First-principles data

- reaction Ti(CH3)2Cp2* → Ti(cyclo[CCHCHCHCH])(CH3)2(Cp)* + H* on N/Ti-terminated TiN(100): harmonic transition-state theory on RPBE//rev-vdW-DF2 log10 of the site-normalized backward rate constant in s⁻¹ at unit coverages, 300 °C 13.1, log10 of the reaction probability per incident gas molecule at 300 °C -22.5
- reaction 5 Ti(N(CH3)2)4(g) + 6 Si2Cl6(g) → Ti5Si3(s) + 9 SiCl4(g) + 20 CH3NCH2(g) + 10 H2(g): ωB97M-V with measured sublimation enthalpies and rev-vdW-DF2's formation energy of the solid (remark: this method missed its lab check) ΔrH(298 K) 19.24 eV
- reaction Ni(CH2CHCH2)(Cp)* → Ni(Cp)* + CH2CHCH2* on Ni-terminated δ-Ni2Si(100) (axes b < a < c) precovered with 4.8 I per nm², 1.05 nm² of surface per periodic cell: RPBE//rev-vdW-DF2 (remark: a lower path may have been missed; DFT didn't follow the whole path) ETS − E(gas-phase reactant) 2.14 eV
- elemental ruthenium (#194), periodically ordered alloy containing 1 Cd_Ru per 16 Ru lattice sites, neutral Ru15Cd supercell, space group P-6m2, uniaxial tension along [0001], all other stress components relaxed: RPBE (remark: not checked against measurements; earlier instabilities weren't tested; the pure host has one before its peak) tensile σ_ideal (first true-stress peak) 26.8 GPa, critical engineering strain εc at peak tensile stress 15 %, Δσ_ideal/σ_ideal(pure host) -32.6 %
- intermediate formed when Ti(CH3)Cl3 undergoes gas-phase ligand exchange with Zn(C2H5)2 to yield Ti(C2H5)Cl3 and Zn(C2H5)(CH3), singlet, whose only reacting bonds are the old Ti-C and the new Ti-C, off the path: PBE0-D3(BJ)//ωB97X-D3(BJ) (remark: not checked against measurements) H(298 K) − ΣH(free reactants, 298 K) -46.6 kJ mol⁻¹
- alpha-aluminium trifluoride (#167), vanadium incorporated on the aluminum sublattice: DD-RSH-CAM (remark: less sure for a partly filled d or f shell; the host's gap may be too wide; this method missed its lab check) (+/0) level relative to the valence band maximum 5.47 eV, donor ionization energy (+/0) 10.06 eV, acceptor ionization energy (0/−) 10.48 eV, (0/−) level's depth below the conduction band minimum 5.05 eV
- bixbyite-structure In2O3(111) after fluorination, 10.1 F·nm⁻², etch step *InF3 + HF(g) → *InF3-F + H (on 1 O) (HF splitting its H-F bond), at a site with one In that starts bonded to O at 2.09, O at 2.17, O at 2.29, F at 2.11, F at 2.16 and F at 2.24 Å, 1.78 nm² cell: r2SCAN+rVV10 (remark: the surface has many forms, and lower ones may exist; charges from the smooth valence density) Bader charge QB (reacting O, TS) -1.26 e, Bader charge QB (reacting In, TS) 2.09 e, Bader charge QB (reacting F, TS) -0.75 e, Bader charge QB (reacting H, TS) 0.72 e
- Si DB backed by three O atoms near the Si(110)/SiO2 interface, 4.3 Å into the amorphous SiO2 from interface 2, total charge 0, reaction: Si• + H2O → Si-OH + H: LC-ωPBE (remark: one path at one site in one model; an end point may not be fully relaxed; more than one step, with one saddle converged; the path dips below its start; not checked against measurements) forward activation energy 0.38 eV
- amorphous indium zinc oxide with an atomic In:Zn ratio of 1:1, O atom (bonded to 1 In and 3 Zn at 1.92 to 2.14 Å), pristine, quenched model 7: r2SCAN meta-GGA (remark: such values missed their lab check; a learned potential made the glass) C_Q(¹⁷O) 2.28 MHz, quadrupolar asymmetry parameter ηQ 0.27
- Mg at the Cu/SiO2 coincidence phase boundary, (111) plane of Cu against the O-terminated (0001) plane of α-quartz SiO2, most stable interstitial site that displaces no host atom, one solute atom per 0.66 nm², matched at 4:1 surface cells, rotated by 0°, SiO2 strained by 2.8% and 2.8%: r2SCAN meta-GGA (remark: not checked against measurements; an idealized interface, with no sites tried inside the SiO2) energy change on moving the solute from a substitutional site in bulk Cu to the segregation site -2.03 eV
- pristine hexagonal La2O3(0001), surface O atom (bonded to 2 La, and to C of the adsorbate; 0.9 Å above the adsorbate-free surface's top heavy atom) beside intact adsorbed HCOOH, adsorbed at a surface density of 0.83 × 10¹⁴ per cm²: PBEsol ΔSCF on r2SCAN+rVV10 geometries (remark: its lab check passed, but had no case like this; the substrate's O line converged slowly; at best metastable, as a reacted form is lower; a bond of the surface opens; a little less sure, as it converged slowly) O 1s relative binding energy (substrate line set to zero) 1.87 eV
- clean Ni(111), ordered monolayer of the carboxylic acid C13H10O2 (R-COOH → RCOO* + ½ H2, R = biphenyl-4-yl), molecular coverage 4.81 nm⁻², 2 per periodic cell: optB88-vdW on rev-vdW-DF2 geometries (remark: not checked against measurements; uncertain by about 0.2 μB) coating-induced spin moment change of the ferromagnetic slab 0.2 μB per molecule
- Mo(110), with half a layer of O in threefold hollows (2×1), one impact of a neutral 25 eV Xe atom, incident along the normal, aimed at a point 0.1 Å from the highest Mo atom, on a line that passes 1.77 Å from O 1.1 Å above the top and 1.78 Å from O 1.1 Å above the top, slab at 0 K: r2SCAN molecular dynamics (remark: one trajectory, not a mean) final kinetic energy Ek of the atoms left behind after a 678 fs simulation 5.04 eV, increase in potential energy at the end of the 678 fs run 5.87 eV, energy extracted by the damping forces emulating the rest of the solid over the whole 678 fs run 12.61 eV
- clean m-ZrO2(-111), I atom (bonded to Zr of the surface; accepting an H bond from O) of reacted HI (split into I (on Zr) and H (on O)), adsorbed at a surface density of 0.75 × 10¹⁴ per cm²: HSE06 ΔSCF on r2SCAN+rVV10 geometries (remark: its lab check passed, but had no case like this; other products may be lower) EB(I 3d5/2) (adsorbate-free surface E_vac = 0, calibrated to one experimental line) 624.04 eV
- rutile GeO2:F (P42/mnm) with F_O on 1.04% of O sites, 7.5×10²⁰ cm⁻³, neutral dopants on a regular lattice, r2SCAN cell of the dopant-free crystal, SOC off: TASK on r2SCAN geometries (remark: not checked against measurements) penetration of the Fermi level into the conduction band of the impurity-free host with as many electrons in a uniform positive background 0.836 eV
- a shorted capacitor of polar (Pca21) HfO2 (111) between Ru(0001) electrodes, 6 cation planes thick, hcp Ru strained to fit the film, abrupt single-domain model, polarization counted from cubic fluorite, with 1/2 N added for each outermost cation at its top interface, polarized away from the top interface: LDA on r2SCAN+rVV10 geometries (remark: not checked against measurements) out-of-plane electric field in the film (negative when opposite to the polarization) -1.1 MV/cm